DFT results

We ran r²SCAN on Ti₂HfS₆ [P2₁/m] and found that its volume is 21 Å³ per atom. We ran r²SCAN+rVV10 on Na₂Cs₃GeAs₃ [P6̄2m] and found that its volume is 35 Å³ per atom.